Formula & System & Theory & Remark & Lowest-energy charge state with the Fermi level at the valence-band maximum of monoclinic ZrO$_2$ [e] & Stable charge with the Fermi level at the CBM of monoclinic ZrO$_2$ [e] \\
\hline
O vacancy near the interface of m-ZrO$_2$(001) on a-SiO$_2$ & d = 5.9 Å from interface 1 into the monoclinic ZrO$_2$ layer, site with 3 Zr nearest neighbours & r2SCAN meta-GGA & one site in one model; shallow levels aren't counted & 2 & 0.00 \\